crystal, case, functional, remark, +3/+2 trap level above the valence band edge of amorphous In₃GaZn₂O₈ [eV]
an In vacancy with added 2 H near the interface of amorphous HfO2 on amorphous In3GaZn2O8, 3.2 Å into the amorphous In3GaZn2O8 from interface 1, HISS, one site in one model; the glass itself may hold the carrier; includes a wider rearrangement of the stack; the same calculation in HSE06 missed its lab check, 0.70